Compound, Symmetry, Method, Remark, Result
silicon tetrafluoride (SiF4), I-43m, LDA, -, calculated energy band gap 8.44 eV
In2CN2O2, P63/mmc, BEEF-vdW, doubtful, reciprocal of the direction-averaged inverse hole effective mass 1.581 m_0